Calculated properties

Crystal & Space group & Case & Functional & Surface energy [J/m²] \\
\hline
tetragonal Pd$_5$HgSb & No. 123 & (112)-oriented surface & r2SCAN meta-GGA & 1.1 \\